Simulation summary

crystal & space group & functional & calculated electronic band gap [eV] & expt. \\
\hline
Ca2AlVO5 & Cm & HSE & 2.64 & - \\
orthorhombic Fe$_{3}$Ni$_{3}$Ir$_{2}$ & Immm & HSE & 0.00 & - \\
monoclinic Ca$_{2}$PtScO$_{6}$ & P2$_{1}$/c & HSE & 0.54 & - \\
orthorhombic FeBrCl & Cmc2$_{1}$ & HSE & 3.04 & - \\
MnIn2Se2S2 & R3m & HSE & 0.06 & - \\
cubic Nb$_{6}$FeCo & Pm$\bar{3}$ & r²SCAN & 0.00 & - \\
monoclinic C$_{7}$H$_{11}$CuI$_{2}$N$_{2}$ & C2/m & HSE & 2.67 & - \\
monoclinic AgBiCuF$_{6}$ & C2/c & r²SCAN & 1.03 & - \\
orthorhombic GaIrS & Pmn2$_{1}$ & HSE & 1.26 & - \\
monoclinic NaGd$_{2}$OsO$_{6}$ & P2$_{1}$/c & HSE & 2.65 & - \\
monoclinic C$_{12}$H$_{18}$N$_{4}$Se$_{2}$ & C2/c & HSE & 3.93 & - \\
monoclinic Cs$_{3}$YTh$_{2}$S$_{6}$ & C2/m & HSE & 0.00 & - \\
trigonal RbNaPH & P3m1 & r2SCAN+rVV10 & 1.49 & - \\
PbSe & P63/mmc & HSE & 1.62 & PbSe (halite, Fm-3m): band gap = 0.26 eV (298 K) \\
CoHf6Cl15 & Im-3m & r²SCAN & 1.56 & - \\
Pt2InSb & P-6m2 & r²SCAN & 0.00 & - \\
triclinic C$_{10}$H$_{10}$Cl$_{4}$CuN$_{2}$S & P$\bar{1}$ & HSE & 2.95 & - \\
Ba4Os6O18Cl & I23 & HSE & 0.00 & - \\
orthorhombic Ba$_{2}$Pd$_{8}$As & Amm2 & r²SCAN & 0.00 & - \\
rhombohedral TlSrTeBr & R3m & HSE & 2.71 & - \\
triclinic C$_{15}$H$_{10}$F$_{6}$S$_{2}$ & P$\bar{1}$ & HSE & 3.67 & - \\
monoclinic AcSeS & P2$_{1}$/c & HSE & 0.75 & - \\
orthorhombic MgTaPt$_{2}$ & Pmm2 & r²SCAN & 0.00 & - \\
orthorhombic dichromium boride & Pnma & r²SCAN & 0.00 & Cr2B (tetragonal, I4/mcm): band gap = 0 eV (metallic, no gap) \\
LaPuBr5 & P21/m & HSE & 0.65 & - \\
orthorhombic CoNiRh$_{14}$ & Amm2 & r²SCAN & 0.00 & - \\
cubic MnCu$_{4}$Au & F$\bar{4}$3m & r²SCAN & 0.00 & - \\
monoclinic CaSi$_{7}$N$_{10}$ & Pc & HSE & 5.10 & - \\
trigonal MgPuBr$_{6}$ & P$\bar{3}$1m & HSE & 1.99 & - \\
trigonal CsNaHfBr$_{6}$ & P$\bar{3}$1c & HSE & 4.72 & - \\
monoclinic Ni(NH$_{3}$)$_{4}$(NO$_{2}$)$_{2}$ & C2/m & HSE & 3.64 & - \\
orthorhombic AgBi$_{2}$InS$_{5}$ & Cmc2$_{1}$ & HSE & 1.86 & - \\